Computed values

We ran r2SCAN meta-GGA on Ca$_3$Mg$_2$In$_9$ (Immm) and found that its second-order elastic constant C$_{11}$ is 74.7 GPa, its second-order elastic constant C$_{12}$ is 43.2 GPa, its second-order elastic constant C$_{13}$ is 25.7 GPa, its second-order elastic constant C$_{22}$ is 62.8 GPa, its second-order elastic constant C$_{23}$ is 30.3 GPa and its second-order elastic constant C$_{33}$ is 64.3 GPa.

We ran HSE06 hybrid DFT on C$_{26}$H$_{34}$O$_8$ (P1) and found that its computed smallest direct gap is 4.50 eV and its computed band-gap energy (incl. SOC) is 4.50 eV.

When Ta$_8$W$_2$Ru (C2/m) is calculated with r2SCAN meta-GGA, the second-order elastic constant C$_{46}$ is -20.9 GPa.

We ran r2SCAN meta-GGA on ScAuZn11 (C2/m) and found that its spectral position of the reflectivity minimum is 540 nm and its reflectance at the dip is 58 %.

When CaGeBr (R-3m) is calculated with HSE06 hybrid DFT, the computed energy band gap is 0.8 eV.

When Y₅AuTe₄ (I4/m, no. 87) is calculated with r2SCAN+rVV10, the mean Bader charge on yttrium atoms is 1.71 e, the mean Bader charge on gold atoms is -2.54 e and the mean Bader charge on tellurium atoms is -1.50 e.

When BaLaIn4 (F-43m) is calculated with r2SCAN meta-GGA, the Im ε$_{inter}$ at ħω = 0.5 eV is 60, the Im ε$_{inter}$ at ħω = 0.75 eV is 59, the Im ε$_{inter}$ at ħω = 1 eV is 54, the Im ε$_{inter}$ at ħω = 1.25 eV is 40, the Im ε$_{inter}$ at ħω = 1.5 eV is 24 and the Im ε$_{inter}$ at ħω = 2 eV is 18.

We ran r2SCAN meta-GGA on Sc$_5$SbS$_4$ (Immm) and found that its Im ε$_{inter}$ at ħω = 3 eV is 5.3 and its Im ε$_{inter}$ at ħω = 5 eV is 5.9.

When Y$_2$CuGaGe$_2$ (Pmm2) is calculated with r2SCAN meta-GGA, the mean Bader atomic volume of yttrium is 16.3 Å^3, the mean Bader atomic volume of copper is 18.1 Å^3, the mean Bader atomic volume of gallium is 20.9 Å^3 and the mean Bader atomic volume of germanium is 24.1 Å^3.

When Ag$_6$Ga (R$\bar{3}$) is calculated with r2SCAN meta-GGA, the mean Bader atomic volume of silver is 17.5 Å^3 and the mean Bader atomic volume of gallium is 15.4 Å^3.

When SrYAu$_2$Ga$_4$ (Amm2) is calculated with r2SCAN meta-GGA, the width of the hyperbolic region is 0.00 eV and the average interband ε₂ between 800 and 2500 nm is 36.

When Zr3NiPt2Zn3 (P-62m) is calculated with r2SCAN meta-GGA, the mean Bader atomic volume of zirconium is 13.8 Å^3, the mean Bader atomic volume of nickel is 15.8 Å^3, the mean Bader atomic volume of platinum is 24.4 Å^3 and the mean Bader atomic volume of zinc is 15.0 Å^3.

We ran r2SCAN meta-GGA on FeRuIr$_4$ (Pmmm) and found that its smallest iridium–iridium separation d$_{min}$ is 2.64 angstrom, its shortest Fe–Ir bond length is 2.68 angstrom and its shortest Ru–Ir bond length is 2.69 angstrom.

When Ba$_3$Al$_{11}$ (Immm) is calculated with r2SCAN meta-GGA, the bulk modulus is 49 GPa.

We ran r2SCAN+U on NaCeSnCl$_6$ (P$\bar{3}$1c) and found that its heat of formation is -2.0 eV/atom.

We ran r2SCAN+rVV10 on Rb3La2YS6 (C2/m) and found that its E$_{hull}$ is 7 meV/atom, its cohesion energy is 4.99 eV/atom and its crystallographic density D$_x$ is 3.86 g/cc.

When BaPdSn$_2$ (Cmcm) is calculated with r2SCAN meta-GGA, the shear modulus is 27.8 GPa, the E is 71.8 GPa, the Poisson's coefficient ν is 0.29, the crystallographic density D$_x$ is 7.11 g/cc, the B is 57.2 GPa and the universal anisotropy index A^U is 0.30.

When Rh$_5$Ir$_4$Pt (P4/mmm) is calculated with r2SCAN meta-GGA, the N(E$_F$) with SOC is 1.10 per eV per atom and the binding energy per atom relative to free atoms (SOC included) is 5.74 eV/atom.

We ran r2SCAN meta-GGA on HfRh$_8$ (I4/mmm) and found that its real part of the dielectric function at 633 nm is -22 and its Im(ε) at 633 nm is 26.

We ran r2SCAN meta-GGA on Na$_3$Sc$_2$IrO$_6$ (C2/m) and found that its computed smallest direct gap is 2.89 eV and its computed band-gap energy (incl. SOC) is 2.58 eV.

When LiPbVCl$_6$ (P312) is calculated with r2SCAN+U shifted to the HSE06 gap, the threshold energy for direct absorption of 1 per micrometer is 2.87 eV, the computed absorption onset relative to the band gap is 0.04 eV, the threshold energy for direct absorption of 10 per micrometer is 4.40 eV, the direct optical absorption coefficient α at λ = 589 nm is 0.00 per μm and the ideal solar cell efficiency η (thickness L = 0.5 μm, direct absorption) is 3.7 %.

We ran r2SCAN+U on CeTa2VO8 (C2/m) and found that its heat of formation is -3.1 eV/atom.

We ran r2SCAN+rVV10 on C10H5BrCl2N2 (P21) and found that its shear modulus is 4.8 GPa, its E is 12.8 GPa, its Poisson's coefficient ν is 0.33, its crystallographic density D$_x$ is 1.97 g/cc, its B is 12.4 GPa and its universal anisotropy index A^U is 2.9.

When ScInTeO$_6$ (P312) is calculated with r2SCAN meta-GGA, the V$_{zz}$(Sc) is -0.047 ×10²¹ V/m², the Sc-site field-gradient asymmetry parameter is 0.00, the unsigned quadrupole coupling constant (QCC) of Sc is 0.252 MHz, the highest ν$_{NQR}$(Sc) is 0.054 MHz, the V$_{zz}$(In) is 7.66 ×10²¹ V/m² and the In-site field-gradient asymmetry parameter is 0.00.